Simulation summary

crystal, space group, system, theory, result
brownmillerite Ca2Al2O5, -, at 8 GPa, HSE06, calculated band gap 5.53 eV
RuNi5, "Amm2, No. 38", +1.2% biaxial strain in the (010) plane, HSE06, magnetic moment 1.01 μB/atom
TiB, "Pnma, No. 62", -2.4% biaxial strain in the (010) plane, rVV10, "density of states within about 0.2 eV of the Fermi level 0.498 states/eV per atom; energy relative to the unstrained cell 20.52 meV/atom; mean in-plane stress, positive in tension -13.41 GPa"
ordered Hf1.5Ti0.5N, "Amm2, No. 38", -, PBEsol+DMFT, largest lasting moment of a d shell in the paramagnet 0.078 μB; largest instantaneous moment of a d shell 1.505 μB; mass enhancement of the quasiparticles 1.056
BeCuGaSe3, "Cc, No. 9", -, GLLB-SC, electron effective mass 0.16 m_e
MnFe4Co2Pd, "I4/mmm, No. 139", -, r2SCAN, density of states within about 0.4 eV of the Fermi level 0.653 states/eV per atom; spin polarisation near the Fermi level -54.28 %; largest spin moment on one atom 3.198 μB
CdNi2Br6, "P-31m, No. 162", -, r2SCAN+rVV10+SOC, magnetic moment 0.44 μB/atom
CoCu2AuIn2, "P-4m2, No. 115", -, PBEsol, density of states within about 0.2 eV of the Fermi level 0.482 states/eV per atom